Computed values

Compound	Space group	System	Theory	Remark	Result
LuO3Y	#156	1 + 1 superlattice	HSE06@PBE	-	computed band gap 5.95 eV
PtSeTe	-	sheet	PBE	doubtful	ionization energy 5.70 eV
BiCl2O2Y	#99	1 + 1 superlattice	SevenNet-0 (machine-learned potential)	-	shear modulus (Hill average) 28.64 GPa; Young's modulus (Hill average) 74.35 GPa; highest zone-centre vibration of the computed cell 473.3 cm⁻¹; Poisson's ratio (Hill average) 0.298; longitudinal speed of sound in a polycrystal 4.037 km/s; transverse speed of sound in a polycrystal 2.166 km/s
CoGe2NiSi2	#160	4 + 4 superlattice	MACE-MPA-0 (machine-learned potential)	-	shear modulus (Hill average) 48.66 GPa; Young's modulus (Hill average) 131.6 GPa; Poisson's ratio (Hill average) 0.352; longitudinal speed of sound in a polycrystal 5.876 km/s; transverse speed of sound in a polycrystal 2.809 km/s; elastic Debye temperature 387.3 K
S2W	-	sheet, two layers, parallel, S over W	LDA	doubtful	ionization energy 5.51 eV
InSbSe2Te	-	sheet, two layers, parallel, Te over Se	RPBE+D3	doubtful: the gap is so narrow that the bands may be crossed or inverted	computed band gap 0.07 eV
HfFeNi	P-4m2	2 + 2 superlattice	PBE	-	density of states within about 0.4 eV of the Fermi level 0.961 states/eV per atom; spin polarisation near the Fermi level -27.54 %; largest spin moment on one atom 1.722 μB
GeSiTiV	#59	1 + 1 superlattice	r²SCAN	-	density of states within about 0.4 eV of the Fermi level 0.558 states/eV per atom
SSeTi	#164	4 + 4 superlattice	PBE+D3(BJ)	doubtful	density of states within about 0.4 eV of the Fermi level 0.285 states/eV per atom
Se4SnTi	#17	2 + 2 superlattice	LAK	doubtful: it includes the strain energy of another functional's geometry	formation energy -0.65 eV/atom
3R-MoSSe	R3m	-	LAK	doubtful: it includes the strain energy of another functional's geometry	formation energy -0.76 eV/atom
InS	-	sheet, two layers, turned 180°, S over a hollow	PBE0@PBE	-	ionization energy 6.86 eV